DFT results

Formula & Space group & Case & Theory & Remark & Result \\
\hline
amorphous SiO₂ (OSiMe3: 2.1 nm⁻², OH: 2.1 nm⁻²) & - & C atom (in C3H6O2; bonded to 2 O and C, and to C of the surface) of reacted EtCOOH (turned into C4H9O2 (with CH3 from the slab, on Si)), adsorbed at an areal density of 0.69/nm² & HSE06 ΔSCF on r2SCAN+rVV10 geometries & its lab check passed, but had no case like this; one small patch, and a learned potential made the glass; the surface is metastable, as it has a lower form; other products may be lower & core-level C 1s binding energy (from the vacuum level of the adsorbate-free surface, calibrated to one measured line) 292.73 eV \\
tetragonal strontium titanate & I4/mcm & Pt atom occupying a Ti lattice site, charge +1, spin 1/2, about C1 symmetry, nucleus: O with 1 Pt at 1.95 Å, 1 Ti at 2.01 Å and 2 Sr at 2.65 to 2.69 Å, 1.95 Å from the atom with the most spin & PBEsol on HSE06 geometries & some of the distortion may be the host's own & isotropic ¹⁷O hyperfine coupling a -2.19 MHz; axial ¹⁷O hyperfine coupling b (A∥ = a + 2b) -13.4 MHz; quadrupole coupling eQVzz/h of ¹⁷O -6.31 MHz; net spin on the atom (in its Voronoi cell) 0.090 electrons \\
amorphous In-Ga-O with In:Ga = 1:1 & - & O atom (bonded to 2 In and 1 Ga; 3.55 Å from the defect) at an O vacancy holding one H (charge +1; as H on metal; the missing O was bonded to 1 In and 2 Ga; nearest metals Ga at 1.9 Å, In at 2.2 Å, Ga at 2.4 Å, Ga at 2.9 Å and Ga at 3.5 Å) & HSE06 on r2SCAN geometries & such values missed their lab check; a learned potential made the glass & quadrupole coupling C_Q of ¹⁷O 4.49 MHz \\
Ge(100)-(2×1), with one H on each dimer atom & - & etch step (*Ge)2(*GeH)Ge• + F2(g) → (*Ge)2(*GeH)GeF + F(g) (the dangling bond taking F from F2), 1.28 nm² cell & r2SCAN+rVV10 & its k-points omit Γ, so the gap may be too wide & highest occupied level of the slab (before the step, relative to vacuum) -4.93 eV; lowest unoccupied level of the slab (before the step, relative to vacuum) -4.18 eV \\
wurtzite aluminum nitride & P6₃mc & Mg-Hf pair (Mg_Al–Hf_Al), charge +1, spin 1/2, about Cs symmetry, nucleus: Hf with 5 N at 2.01 to 2.92 Å, part of the defect, 5.03 Å from the atom with the most spin & PBEsol on HSE06 geometries & the isotropic part lacks core polarization & isotropic ¹⁷⁷Hf hyperfine coupling a 3.63 MHz; axial ¹⁷⁷Hf hyperfine coupling b (A∥ = a + 2b) 0.52 MHz \\
centrosymmetric orthorhombic (Pbcn) Hf₀.₅Zr₀.₅O₂ with Mg dopants on 6.25% and W dopants on 6.25% of the metal sites & - & stress-free, Hf₁₄Zr₁₄Mg₂W₂O₆₄ SQS supercell, one configuration & r2SCAN+rVV10 & not checked against measurements & theoretical band gap (counting any defect levels) 3.30 eV \\
hexagonal lanthanum oxide & P3̄m1 & O-H pair (Oᵢ–Hᵢ), charge state -1, occupying a 6-coordinated O site, C2h point symmetry & RPBE at r2SCAN's lattice & the structure may be metastable in r2SCAN & mean distance from H to 2 O neighbours (for the defect's H, 70-site cell, one k-point) 1.167 Å; distance H···O (to the nearest acceptor that the defect's H faces, 70-site cell, one k-point) 1.168 Å; bond length O-H (the shortest at the defect, 70-site cell, one k-point) 1.166 Å \\
substitutional fluorine impurity (F_O) in an amorphous oxide of In and Zn in the atomic ratio 1:3 & - & per-site values, averaged & HISS + transition-state theory with r2SCAN prefactors & a learned potential made the glass; not checked against measurements; a lower hop is often missed; one hop doesn't show how mobile it is & log10 of the lowest-barrier hop's rate per second (charge +1, F moves to another place, at 100 °C) -10.3; log10 of the lowest-barrier hop's rate per second (charge +1, F moves to another place, at 250 °C) -3.7; log10 of the lowest-barrier hop's rate per second (charge +1, F moves to another place, at 400 °C) 0.0 \\
a-In–Ga–Zn–O with cation ratio In:Ga:Zn = 10:1:1 & - & In atom (bonded to 6 O at 2.08 to 2.33 Å), pristine structure from quench run 5 & HSE06 on r2SCAN geometries & such values missed their lab check, which had only other elements; a learned potential made the glass & quadrupole coupling C_Q of ¹¹⁵In 115 MHz \\
hawleyite (cadmium sulfide) & - & I atom occupying a S lattice site & DD-RSH-CAM & a further charge may be stable; this method missed its lab check & highest stable charge 1 e; lowest stable charge 0.00 e \\
V_O near the a-ZrO₂/a-Al₂O₃ interface & - & z = 1.9 Å into a-Al₂O₃ (z = 0 at interface 1), bonding neighbors: 3 Al & hybrid DFT (HSE06) & one site in one model; shallow levels aren't counted; includes a wider rearrangement of the stack; a lower structure may be missing & stable charge with the Fermi level at the VBM of amorphous ZrO2 2 e; stable charge with the Fermi level at the CBM of amorphous ZrO2 0.00 e \\
Al on Ga's site near the interface of amorphous Al2O3 on β-Ga2O3(-201) & - & 0.5 Å into the β-Ga2O3 from interface 1 & TASK & one site in one model; shallow levels aren't counted & stable charge across the gap of β-Ga2O3 0.00 e \\